DFT results

* Ge1 Ni1 Pt1 Si1 (P2₁/m), under uniaxial strain of +3% in the [100] direction: MACE-MPA-0 (machine-learned potential) V/N 14.6 Å3/atom
* Ga6 In2 S3 Se5 (P3m1), biaxially strained by -1.5% in the (0001) plane: PBE+D3(BJ) calculated min. direct gap 0.903 eV
* Al1 In2 N3 (I4̄m2): DFT-r2SCAN elastic Debye temperature θ_D 483.7 K
* YNbO₄ (yttrium niobate) (Cmmm), under 3 GPa pressure: MACE-MPA-0 (machine-learned potential) (remark: without LO-TO splitting) maximum zone-center phonon frequency (no LO-TO splitting) 759 cm⁻¹; vs experiment: YNbO4 (M fergusonite (monoclinic), C2/c) at ambient pressure: highest zone-centre phonon = 815 cm⁻¹ (powder, Raman-active modes only, Raman spectroscopy)